First-principles data

Crystal	Symmetry	Case	Method	Remark	Result
BN	F-43m	vacancy of B next to a vacancy of N, charge +1, spin 1/2, about Cs symmetry, nucleus: N with 4 B at 1.56 to 1.59 Å, 2.45 Å from the atom with the most spin	hybrid DFT (HSE06)	-	isotropic part of the nitrogen-14 hyperfine tensor 7.09 MHz; axial part b of the ¹⁴N hyperfine interaction (A∥ = a_iso + 2b) 2.37 MHz; quadrupolar coupling constant CQ for nitrogen-14 0.13 MHz; asymmetry parameter of the electric-field-gradient (EFG) tensor 0.32; net unpaired spin inside the atomic Voronoi polyhedron 0.037 electrons; s-projected spin magnetization within the atom's PAW sphere 0.003 electrons
a single W adatom on β-Si3N4(0001) with 6.0 Si-H and 6.0 NH per nm²	-	including any reaction with the surface	r2SCAN+rVV10	this method missed its lab check; it reacts with the surface, and a lower structure may well be missing	−E_ads, relative to the free atom (positive for stable adsorption) 1.99 eV